First-principles data

Compound  Space group  System  Functional  Remark  Ionization energy [eV]
ordered In$_{0.5}$Ga$_{0.5}$Te  P3m1  freestanding sheet, 2L  r2SCAN+D3(BJ)  doubtful  5.11
Cs$_2$S (001)  Pnma  15.4 Å thick film  HSE06  -  3.12
Rb$_2$HfF$_6$ (11$\bar{2}$0)  P$\bar{3}$m1  12.2 Å thick film  HSE06  -  9.65
LaH$_2$I  P$\bar{3}$m1  freestanding sheet, 2L  N12-SX  -  6.27